DFT results

When ZnAl3TiN5 (P3m1) is calculated with PBE with ACBN0's U's, the average p-shell U value of the most electronegative anion from the ACBN0 functional is 6.3 eV.
When yttrium oxybromide (YOBr) (P4/nmm) is calculated with PBE with ACBN0's U's, the average p-shell U value of the most electronegative anion from the ACBN0 functional is 4.0 eV.